{"compound": "amorphous HfO2 with 6.7 OH per nm², after adsorbing 6.7 HCl per nm²", "system": "reaction HCl(g) → HCl(surface, split or whole), 1.20 nm² cell", "method": "RPBE//r2SCAN+rVV10", "remark": "not checked against measurements; a rebuilt layer, which a real surface needn't reach; one patch of a glass that a learned potential made", "average ΔE of reaction over the coverage range from zero to the present coverage [eV]": -0.43, "mean ΔE_rxn from 5.0 nm⁻² up to this coverage [eV]": -0.19}
{"compound": "alpha-quartz SiO2", "system": "P(Si)–O(i) pair, spin-polarized, total moment 1 μB at charge state 0 and 0 μB at charge state -1, not the lowest-energy structure but a metastable one at charge state 0", "method": "HSE06", "mass-weighted atomic displacement between the relaxed 0 and -1 charge states [amu^½ Å]": 3.77, "max. atomic displacement, 0/-1 [Å]": 0.33}